First-principles data

Compound & Symmetry & Case & Theory & Remark & Formation enthalpy [eV/atom] & experiment \\
\hline
RbAg3F6 & #65 & - & SevenNet-l3i5 (machine-learned potential) & - & -1.51 & - \\
Hf2MnPt9 & #139 & - & PET-OMat-S (machine-learned potential) & not the ground state & -0.85 & - \\
CaZrPI & R3m & - & MACE-MPA-0 (machine-learned potential) & - & -1.10 & - \\
HfTa3Mo4 & #123 & - & TPSS & doubtful: it includes the strain energy of another functional's geometry & -0.13 & - \\
InSc7N8 & #166 & - & DFT-PBEsol & - & -1.80 & - \\
La3Li2Ga2 & C2/m & - & DFT-PBEsol & - & -0.29 & - \\
Pd3AuZn & C2/c & - & PET-OMat-S (machine-learned potential) & - & -0.29 & - \\
Ti3VC2P2 & #187 & P-6m2 chemical order, 20% hetero-pairs & DFT-r2SCAN & - & -1.08 & - \\
NiCu6Al & #123 & - & DFT-HSE06 & - & -0.07 & - \\
Pb2TaO4 & I4/mmm & - & rSCAN & doubtful: it includes the strain energy of another functional's geometry & -1.91 & - \\
Ca2Pd2Zn & #71 & - & r2SCAN+D3(BJ) & - & -0.70 & - \\
CrPt6Ga & #123 & - & MACE-MPA-0 (machine-learned potential) & - & -0.35 & - \\
HfMo3N4 & #12 & - & vdW-DF-cx & doubtful: it includes the strain energy of another functional's geometry & -1.11 & - \\
InSnCu2 & #164 & P-3m1 chemical order, 25% hetero-pairs & PET-OMat-S (machine-learned potential) & - & 0.01 & - \\
Pd4Cu3Ge & #139 & - & r2SCAN-L & doubtful: it includes the strain energy of another functional's geometry & -0.24 & - \\
KCNSe & #57 & - & SevenNet-0 (machine-learned potential) & - & -0.38 & - \\
Cu2HgGeSeTe3 & #8 & - & N12 & - & -0.13 & - \\
TaPt2Al5 & #139 & - & r2SCAN+rVV10 & - & -0.63 & - \\
CuC2N3 & Cmcm & - & DFT (LDA) & - & 0.27 & - \\
ZrTaW & #74 & - & LAK & doubtful: it includes the strain energy of another functional's geometry & -0.03 & - \\
CoPd3 & #139 & - & PET-OMat-S (machine-learned potential) & - & 0.03 & - \\
HfVF6 & Fm-3m & - & DFT (LDA) & doubtful: it includes the strain energy of another functional's geometry & -3.43 & - \\
AuAgF6 & #149 & - & rMS-RPBEl & - & -0.90 & - \\
InAlTe2 & #166 & - & DFT-HSE06 & doubtful: it includes the strain energy of another functional's geometry & -0.36 & - \\
GeS2 & #152 & - & PET-OMat-S (machine-learned potential) & doubtful: it includes the strain energy of another functional's geometry & -0.23 & GeS2 (phase not stated): formation enthalpy = -125.4 kJ/mol (298 K) \\
CuBiO2 & #28 & - & DFT (LDA) & doubtful: it includes the strain energy of another functional's geometry & -0.86 & - \\
ScAuSn & #187 & - & DFT-r2SCAN & - & -0.66 & - \\
Ti2BiSb3 & #42 & - & PET-OMAD-S (machine-learned potential) & - & -0.39 & - \\
Sr2PbSb2 & #36 & - & DFT-PBEsol & - & -0.72 & - \\
LaGaO & #129 & - & DFT (LDA) & doubtful: it includes the strain energy of another functional's geometry & -2.16 & - \\
MgTa2S4 & Pnnm & - & DFT-r2SCAN & - & -1.38 & - \\
Zr2TiTe6 & C2/m & - & MACE-MPA-0 (machine-learned potential) & doubtful: it includes the strain energy of another functional's geometry & -0.83 & - \\